At the SevenNet-l3i5 (machine-learned potential) level, NbMo3 (P2/m, no. 10) shows a formation enthalpy of -0.09 eV per atom.